Computed values

We ran DFT (PBEsol) on L10 PdCd and found that its phonon resistivity ρ$_{ph}$ perpendicular to c at T = 300 K is 4.159 μΩ-cm, its phonon-induced electrical resistivity in the c direction at 300 K is 2.113 μΩ-cm, its e-ph coupling constant is 0.129 and its electron mean free path at 300 K is 39.11 nm.
We ran r2SCAN meta-GGA on Mg$_3$Au$_2$Ag in #123 and found that its phonon resistivity ρ$_{ph}$ perpendicular to c at T = 300 K is 6.018 μΩ-cm, its phonon-induced electrical resistivity in the c direction at 300 K is 6.600 μΩ-cm, its e-ph coupling constant is 0.342 and its electron mean free path at 300 K is 16.67 nm.
When Ti$_6$GaAs$_2$ in #189 is calculated with DFT (PBEsol) (remark: doubtful), the phonon resistivity ρ$_{ph}$ perpendicular to c at T = 300 K is 71.22 μΩ-cm, the phonon-induced electrical resistivity in the c direction at 300 K is 18.34 μΩ-cm, the e-ph coupling constant is 0.146 and the electron mean free path at 300 K is 8.411 nm.
When Lu$_2$SbTe in #160 is calculated with r2SCAN meta-GGA, the phonon resistivity ρ$_{ph}$ perpendicular to c at T = 300 K is 58.21 μΩ-cm, the phonon-induced electrical resistivity in the c direction at 300 K is 243.6 μΩ-cm, the e-ph coupling constant is 0.584 and the electron mean free path at 300 K is 3.339 nm.
When ZrCdCu in #187 is calculated with r2SCAN meta-GGA, the phonon resistivity ρ$_{ph}$ perpendicular to c at T = 300 K is 113.3 μΩ-cm, the e-ph coupling constant is 0.749 and the electron mean free path at 300 K is 2.903 nm.
We ran r2SCAN meta-GGA on NbZn$_2$Al in #123 and found that its phonon resistivity ρ$_{ph}$ perpendicular to c at T = 300 K is 7.293 μΩ-cm, its phonon-induced electrical resistivity in the c direction at 300 K is 7.600 μΩ-cm, its e-ph coupling constant is 0.136 and its electron mean free path at 300 K is 25.27 nm.
We ran r2SCAN meta-GGA on CaScAs in #129 (remark: doubtful) and found that its phonon resistivity ρ$_{ph}$ perpendicular to c at T = 300 K is 69.61 μΩ-cm, its phonon-induced electrical resistivity in the c direction at 300 K is 109.6 μΩ-cm, its e-ph coupling constant is 0.205 and its electron mean free path at 300 K is 6.387 nm.
We ran DFT (PBEsol) on SrMgIrGa in #160 (on the lattice of SrMgNiGa) and found that its phonon resistivity ρ$_{ph}$ perpendicular to c at T = 300 K is 26.04 μΩ-cm, its phonon-induced electrical resistivity in the c direction at 300 K is 243.5 μΩ-cm, its e-ph coupling constant is 0.668 and its electron mean free path at 300 K is 4.554 nm.
We ran r2SCAN meta-GGA on Mo3Rh2Pt in P4/mmm (on the lattice of V3Rh2Pt) and found that its phonon resistivity ρ$_{ph}$ perpendicular to c at T = 300 K is 8.694 μΩ-cm, its phonon-induced electrical resistivity in the c direction at 300 K is 12.68 μΩ-cm, its e-ph coupling constant is 0.292 and its electron mean free path at 300 K is 14.13 nm.
We ran DFT (PBEsol) on AgAl in #141 and found that its phonon resistivity ρ$_{ph}$ perpendicular to c at T = 300 K is 8.783 μΩ-cm, its phonon-induced electrical resistivity in the c direction at 300 K is 10.88 μΩ-cm, its e-ph coupling constant is 0.482 and its electron mean free path at 300 K is 9.471 nm.
We ran r2SCAN meta-GGA on LaAgGa$_6$ in #123 and found that its phonon resistivity ρ$_{ph}$ perpendicular to c at T = 300 K is 18.62 μΩ-cm, its phonon-induced electrical resistivity in the c direction at 300 K is 33.55 μΩ-cm, its e-ph coupling constant is 0.367 and its electron mean free path at 300 K is 11.35 nm.
When CaAg$_5$Si in #123 (on the lattice of CaPd5Si) is calculated with r2SCAN meta-GGA, the phonon resistivity ρ$_{ph}$ perpendicular to c at T = 300 K is 9.405 μΩ-cm, the phonon-induced electrical resistivity in the c direction at 300 K is 11.29 μΩ-cm, the e-ph coupling constant is 0.340 and the electron mean free path at 300 K is 11.81 nm.
We ran DFT (PBEsol) on V4Nb in R-3m (remark: doubtful) and found that its phonon resistivity ρ$_{ph}$ perpendicular to c at T = 300 K is 42.46 μΩ-cm, its phonon-induced electrical resistivity in the c direction at 300 K is 39.35 μΩ-cm, its e-ph coupling constant is 1.573 and its electron mean free path at 300 K is 1.421 nm.
We ran r2SCAN meta-GGA on MgPt$_4$AgSb in #123 and found that its phonon resistivity ρ$_{ph}$ perpendicular to c at T = 300 K is 8.051 μΩ-cm, its phonon-induced electrical resistivity in the c direction at 300 K is 6.633 μΩ-cm, its e-ph coupling constant is 0.190 and its electron mean free path at 300 K is 20.07 nm.
When LaPtBN in #129 is calculated with DFT (PBEsol) (remark: doubtful), the phonon resistivity ρ$_{ph}$ perpendicular to c at T = 300 K is 27.75 μΩ-cm, the e-ph coupling constant is 0.550 and the electron mean free path at 300 K is 6.315 nm.
We ran r2SCAN meta-GGA on CaRh$_3$Ga$_2$ in #191 (on the lattice of LaRh3Ga2) and found that its phonon resistivity ρ$_{ph}$ perpendicular to c at T = 300 K is 72.41 μΩ-cm, its phonon-induced electrical resistivity in the c direction at 300 K is 8.400 μΩ-cm, its e-ph coupling constant is 0.899 and its electron mean free path at 300 K is 7.158 nm.
We ran r2SCAN meta-GGA on Ti$_3$C$_2$P in #194 and found that its phonon resistivity ρ$_{ph}$ perpendicular to c at T = 300 K is 19.75 μΩ-cm, its phonon-induced electrical resistivity in the c direction at 300 K is 36.98 μΩ-cm, its e-ph coupling constant is 0.379 and its electron mean free path at 300 K is 6.217 nm.
We ran DFT (PBEsol) on Ta2SiC in P63/mmc (on the lattice of Ta2GaC) and found that its phonon resistivity ρ$_{ph}$ perpendicular to c at T = 300 K is 17.26 μΩ-cm, its phonon-induced electrical resistivity in the c direction at 300 K is 30.41 μΩ-cm, its e-ph coupling constant is 0.700 and its electron mean free path at 300 K is 4.974 nm.
We ran r2SCAN meta-GGA on SrCu$_2$Ga$_3$ in #191 (on the lattice of SrPd2Ga3) and found that its phonon resistivity ρ$_{ph}$ perpendicular to c at T = 300 K is 16.18 μΩ-cm, its phonon-induced electrical resistivity in the c direction at 300 K is 12.52 μΩ-cm, its e-ph coupling constant is 0.470 and its electron mean free path at 300 K is 9.287 nm.
We ran DFT (PBEsol) on HfVSi in #129 and found that its phonon resistivity ρ$_{ph}$ perpendicular to c at T = 300 K is 14.02 μΩ-cm, its phonon-induced electrical resistivity in the c direction at 300 K is 30.16 μΩ-cm, its e-ph coupling constant is 0.227 and its electron mean free path at 300 K is 9.838 nm.
We ran r2SCAN meta-GGA on Ti2TaW3 in P3m1 and found that its phonon resistivity ρ$_{ph}$ perpendicular to c at T = 300 K is 19.96 μΩ-cm, its phonon-induced electrical resistivity in the c direction at 300 K is 17.94 μΩ-cm, its e-ph coupling constant is 0.426 and its electron mean free path at 300 K is 5.151 nm.
When TiMoSb in I4mm is calculated with DFT (PBEsol), the phonon resistivity ρ$_{ph}$ perpendicular to c at T = 300 K is 60.79 μΩ-cm, the phonon-induced electrical resistivity in the c direction at 300 K is 34.18 μΩ-cm, the e-ph coupling constant is 0.963 and the electron mean free path at 300 K is 2.387 nm.
When WNb in R3 is calculated with DFT (PBEsol), the phonon resistivity ρ$_{ph}$ perpendicular to c at T = 300 K is 66.28 μΩ-cm, the phonon-induced electrical resistivity in the c direction at 300 K is 64.50 μΩ-cm, the e-ph coupling constant is 0.564 and the electron mean free path at 300 K is 2.856 nm.
When TaSi$_2$ in #129 is calculated with r2SCAN meta-GGA, the phonon resistivity ρ$_{ph}$ perpendicular to c at T = 300 K is 18.13 μΩ-cm, the phonon-induced electrical resistivity in the c direction at 300 K is 30.75 μΩ-cm, the e-ph coupling constant is 0.339 and the electron mean free path at 300 K is 8.249 nm. When TaSi2 (CrSi2 type, P6222) is measured, the resistivity is 40.1 μΩ cm (single crystal, in the basal plane, 298 K). When TaSi2 (P6222) is measured, the resistivity is 20.2 μΩ cm (single crystal, along c, 293 K).